| Formula | Symmetry | System | Functional | Remark | Result |
|---|---|---|---|---|---|
| HfSSe | P3m1 | - | DFT (r2SCAN) | - | calculated direct band gap 1.372 eV |
| CsScCdI6 | P312 | - | hybrid DFT (HSE06) | - | calculated direct band gap 3.168 eV; hole effective mass m_h* harmonically averaged over directions 2.026 m_e; isotropic shear modulus μ (Hill approximation) 3.95 GPa; Hill Young's modulus E_H 10.48 GPa; single-crystal elastic constant C11 20.66 GPa; single-crystal elastic constant C12 9.48 GPa |
| ZrPdNiSi2 | I-4m2 | - | HISS | - | bulk modulus 187 GPa |
| CaMgTl2Br6 | R-3 | - | DFT (PBEsol) | - | Debye temperature Θ_D from the average sound velocity 132.1 K |
| TlGaCl2F4 | C2/m | - | DFT (r2SCAN) | - | CBM effective mass 0.65 m_e |
| Cd3In3P3Se2S | Cm | - | HISS | - | maximum phonon frequency at Γ (simulation cell) 359.2 1/cm; formation energy referenced to the R3m phases of CdInPS and CdInPSe 0.071 meV per atom |
| Y2ZrN3 | P-3m1 | at a pressure of 4 GPa | DFT (LDA) | - | atomic volume 12.8 Å^3/atom |
| FeRhCoSi | F-43m | - | PBEsol+DMFT | - | largest screened d-shell local moment in the paramagnetic phase 2.692 μ_B; largest instantaneous d-shell magnetic moment 2.855 μ_B |
| PtPdAgSb | F-43m | - | hybrid DFT (HSE06) | - | bulk modulus 143 GPa |
| barium pyroarsenate (Ba2As2O7) | Imma | - | WC | doubtful: it includes the strain energy of another functional's geometry | enthalpy of formation -1.77 eV atom⁻¹ |
| GaB3As2BiSb | Cm | - | PET-OMat-S (machine-learned potential) | - | bulk modulus 77 GPa |
| Cs2TeSOF4 | Cm | - | hybrid DFT (HSE06) | - | calculated direct band gap 3.485 eV |
| BaCaAu2P2 | P-3m1 | - | DFT (PBEsol) | - | isotropic shear modulus μ (Hill approximation) 38.17 GPa; Hill Young's modulus E_H 97.37 GPa; single-crystal elastic constant C11 154.7 GPa; single-crystal elastic constant C12 57.45 GPa; single-crystal elastic constant C13 44.57 GPa; single-crystal elastic constant C33 83.16 GPa |
| Al4N3P | P3m1 | - | DFT (LDA) | - | enthalpy of formation -1.25 eV atom⁻¹ |
| CsKAuP | P21/m | at a pressure of 4 GPa | DFT (PBEsol) | doubtful | low-frequency dielectric constant 12.6 |
| NbPd4 | I4/m | -0.5% biaxial strain in the (001) plane | DFT (LDA) | - | calculated energy gap 0.00 eV |